Calculated properties

We ran DFT (PBEsol) on orthorhombic BGa2P3 (Imm2) and found that its hole mass (harmonic mean over directions) is 0.240 m_e.
When tetragonal Ge2Si (I-4m2) (+1% isotropic strain within the (110) plane) is calculated with DFT (PBEsol), the hole mass (harmonic mean over directions) is 0.093 m_e, the energy relative to the unstrained cell is 1.902 meV/atom and the mean in-plane stress, positive in tension is 1.379 GPa.
When NaKTaNbO6 (R3) is calculated with r2SCAN+rVV10 (remark: doubtful), the hole mass (harmonic mean over directions) is 1.778 m_e.
We ran DFT (PBE) on a sheet of InGaSeTe (+1.2% biaxial strain in its plane) and found that its hole mass (harmonic mean over directions) is 0.205 m_e.
When high tridymite (silica) is calculated with DFT (PBEsol) (remark: doubtful), the hole mass (harmonic mean over directions) is 1.458 m_e.
We ran DFT (PBE) on SiC (P63mc) (+1.6% biaxial strain in the (0001) plane, other dimensions held) and found that its hole mass (harmonic mean over directions) is 0.522 m_e, its energy relative to the unstrained cell is 9.413 meV/atom and its mean in-plane stress, positive in tension is 8.762 GPa. Measurements on unstrained SiC (6H, P63mc) find a hole mass of 1 m_e (single overall value).
We ran DFT (r2SCAN) on orthorhombic Ga2In2SeTe3 (Fmm2) (-1.5% isotropic strain within the (100) plane) (remark: doubtful: the gap is so narrow that the bands may be inverted) and found that its hole mass (harmonic mean over directions) is 0.302 m_e.
When cubic RbSnBr3 (rubidium tin bromide) (Pm-3m) is calculated with PBE+D3(BJ)+SOC (remark: doubtful: the gap is so narrow that the bands may be inverted), the hole mass (harmonic mean over directions) is 0.045 m_e.
We ran GFN1-xTB (tight binding) on an atomically thin sheet of PtSe2 (platinum diselenide) (uniaxially strained in-plane by -1.2%, normal to a shortest lattice vector) and found that its hole mass (harmonic mean over directions) is 1.749 m_e, its energy relative to the unstrained cell is 0.832 meV/atom and its uniaxial stress, positive in tension is -0.556 N/m.
When In4GaAlP6 (Cm) (+3% uniaxial strain along [100]) is calculated with DFT (PBE), the hole mass (harmonic mean over directions) is 0.137 m_e, the energy relative to the unstrained cell is 4.990 meV/atom and the uniaxial stress, positive in tension is 2.187 GPa.
When triclinic GeHfN4O2Si2 (P1) (keeping the TiGeSi2N4O2 lattice) is calculated with DFT (PBE) (remark: doubtful), the hole mass (harmonic mean over directions) is 4.376 m_e.
When orthorhombic SSe3W2 (Pmn2_1) (-2.25% equibiaxial strain in (001), other strain components zero) is calculated with PBE+D3(BJ), the hole mass (harmonic mean over directions) is 0.890 m_e, the energy relative to the unstrained cell is 16.48 meV/atom and the mean in-plane stress, positive in tension is -6.280 GPa.
When rhombohedral AlBiO6Sc2 (R3) is calculated with DFT (PBE), the hole mass (harmonic mean over directions) is 7.089 m_e.
We ran GFN1-xTB (tight binding) on HfSi5N8 (R-3m) and found that its hole mass (harmonic mean over directions) is 1.017 m_e, its shear modulus (Hill average) is 153.5 GPa, its Young's modulus (Hill average) is 374.6 GPa, its elastic constant C11 is 435.3 GPa and its elastic constant C12 is 94.63 GPa.
We ran vdW-DF-cx on monoclinic LiO2Y (P2_1/c) (remark: doubtful) and found that its hole mass (harmonic mean over directions) is 1.451 m_e.
When monoclinic GeO4Sn3 (P2_1) (-1% isotropic strain within the (010) plane) is calculated with rev-vdW-DF2 (remark: doubtful), the hole mass (harmonic mean over directions) is 1.153 m_e.
We ran DFT (r2SCAN) on orthorhombic ZrGeO4 (zirconium germanate) (Pmmn) and found that its hole mass (harmonic mean over directions) is 1.660 m_e.
When Al2AsSb (F-43m) is calculated with DFT (PBEsol), the hole mass (harmonic mean over directions) is 0.183 m_e.
We ran PBE+D3(BJ) on LiAlSe2 (R3m) and found that its hole mass (harmonic mean over directions) is 0.649 m_e, its shear modulus (Hill average) is 17.27 GPa, its Young's modulus (Hill average) is 45.30 GPa, its elastic constant C11 is 79.28 GPa and its elastic constant C12 is 34.52 GPa.
We ran DFT (LDA) on tetragonal Hf2O9Pb3Zr (P4/mmm) (remark: doubtful) and found that its hole mass (harmonic mean over directions) is 0.442 m_e.
When rhombohedral As2Ga5P3 (R3m) is calculated with DFT (PBEsol), the hole mass (harmonic mean over directions) is 0.167 m_e.
We ran rSCAN on tetragonal Al2O6SrTi (P4/mmm) and found that its hole mass (harmonic mean over directions) is 0.666 m_e.
When CsLiTaNbO6 (R3m) is calculated with DFT (PBE), the hole mass (harmonic mean over directions) is 1.681 m_e.
When an atomically thin sheet of InSe (indium monoselenide) (isotropic in-plane strain of +0.75%) is calculated with TPSS, the hole mass (harmonic mean over directions) is 3.625 m_e, the energy relative to the unstrained cell is 0.555 meV/atom and the mean in-plane stress, positive in tension is 0.443 N/m.
We ran DFT (r2SCAN) on tetragonal BaCs2O12V4 (P4/mmm) and found that its hole mass (harmonic mean over directions) is 2.932 m_e.
When YScAlN3 (Imm2) (+3.6% biaxial strain in the (001) plane, other dimensions held) is calculated with DFT (r2SCAN), the hole mass (harmonic mean over directions) is 0.463 m_e, the energy relative to the unstrained cell is 41.52 meV/atom and the mean in-plane stress, positive in tension is 15.05 GPa.
We ran DFT (PBE) on trigonal AsK2SbSn2 (P3m1) (+2% [1-100] uniaxial strain) (remark: doubtful: the gap is so narrow that the bands may be inverted) and found that its hole mass (harmonic mean over directions) is 0.313 m_e.
When tetragonal NaLaTi2O6 (sodium lanthanum titanate) (P4/mmm) is calculated with LAK (remark: doubtful), the hole mass (harmonic mean over directions) is 1.261 m_e.
We ran DFT (r2SCAN) on monoclinic MgO2Zn (Cm) (+4.5% strain along [001], no Poisson relaxation) and found that its hole mass (harmonic mean over directions) is 0.957 m_e.
When monoclinic Ge7Si5 (C2) is calculated with DFT (LDA) (remark: doubtful), the hole mass (harmonic mean over directions) is 0.357 m_e.
We ran DFT (PBEsol) on rhombohedral LaO3Sc (R32) and found that its hole mass (harmonic mean over directions) is 1.429 m_e.
We ran PBE+D3(BJ) on monoclinic Cl8HfZr (P2) (+2% isotropic strain within the (100) plane) (remark: doubtful) and found that its hole mass (harmonic mean over directions) is 2.139 m_e.